intermetallic GdNiAl (P-62m) / HISS / density of states N(E) averaged over approximately E_F ± 0.2 eV: 0.523 states/eV per atom / spin polarisation near the Fermi level: 1.87 % / largest single-site spin moment (m_max): 7.168 μB